Simulation summary

1. Nb-doped (10^20.7 cm⁻³) WSe₂ alloyed with 20% WS₂ and grown at 1100 °C with an anion share of 0.65: VASP (PBEsol with hybrid band edges) base-10 logarithm of the hole concentration per cm³ 20.70, acceptor energy level 0.149 eV, chemical potential excess over saturation -0.0528 eV
2. CuI with 10% CuBr, doped with 10^18 cm⁻³ S, grown at 250 °C with anion share 0.6: VASP (PBEsol with hybrid band edges) base-10 logarithm of the hole concentration per cm³ 18.43, acceptor energy level 0.354 eV, log10 of the compensating charge density in cm⁻³ 17.9, log₁₀ of the solute saturation concentration in cm⁻³ 17.01, chemical potential excess over saturation 0.0524 eV
3. LuIr3B2 in P6/mmm, (10-11) surface: r²SCAN surface energy per unit area 2.05 J/m^2
4. Th₂Rh₂In in No. 127: PET-OMat, on slabs that it relaxed and DFT didn't area-weighted surface energy ⟨γ⟩ from the Wulff construction (MLIP-relaxed slabs, no DFT relaxation) 1.07 J/m^2, percentage of total facet area on the dominant form of the equilibrium habit, from slabs relaxed by a machine-learned force field (MLFF) alone 41 %, flatness of the Wulff construction from ML-relaxed slabs without DFT relaxation 1.04, Wulff shape elongation (slabs relaxed with an MLIP only) 1, sphericity of the equilibrium crystal shape (MLIP-only slab relaxation) 0.95
5. GaAs with 1×10¹³ cm⁻³ Ge at +0.3% strain: VASP (r²SCAN) Eb 28.2 meV, rms radial extent 3.53 nm, carrier freezeout temperature (Tfo) 36.0 K
6. Ba2Au in P-3m1: GGA-PBE net magnetization 0.00 Bohr magnetons per atom
7. antiperovskite La₃InN (211) surface: r²SCAN+rVV10 surface energy per unit area 1.19 J/m^2
8. Pd3Sb in Fm-3m: r²SCAN volume per atom 16.3 Å³ per atom
9. Cs₂SnO₃ in No. 63: vdW-DF-cx calculated minimum vertical gap between the valence and conduction bands 2.66 eV
10. AcPaO₄ in No. 166: r²SCAN net magnetization 0.00 Bohr magnetons per atom
11. ThAlGeSi in No. 164: r²SCAN volume per atom 21.8 Å³ per atom
12. Na₂SiS₃ in No. 36: r²SCAN+rVV10 net magnetization 0.00 Bohr magnetons per atom